First-principles data

PBEsol ΔSCF on r²SCAN+rVV10 geometries gives a surface Pt atom (bonded to 9 Pt, and to Cl of the adsorbate; level with the adsorbate-free surface's top heavy atom; one of 6 alike) beside the adsorbed product of the step WCl4* → WCl3* + Cl* (earlier: WCl5 dissociates at its bond to Cl) on adsorbate-free Pt(111) (adsorbate coverage of 0.94 per nm²) (remark: its lab check passed, but had no case like this; the program warned about the relaxation's electronic state; the product may have lower forms) a Pt 4f7/2 core-level binding energy relative to EF (calibrated against one experimental peak) of 70.92 eV and a Pt 4f7/2 relative binding energy (substrate line set to zero) of -0.14 eV.